Computed values

crystal; symmetry; case; functional; remark; result
monoclinic ZrO2; P21/c; interstitial Pd; r²SCAN with HSE06 band edges; "a lower state may be missing; such peaks were too low in GaN"; emission peak if radiative (hole capture at charge 0) 1.60 eV
ZrHfO₄; Cmmm; substitutional germanium impurity at the hafnium site; r²SCAN with HSE06 band edges; such peaks were too low in GaN; emission peak if radiative (hole capture at charge -2) 2.19 eV
beta-Si₃N₄; P6₃/m; substitutional palladium impurity at the silicon site; r²SCAN with HSE06 band edges; such peaks were too low in GaN; emission peak if radiative (hole capture at charge -2) 2.29 eV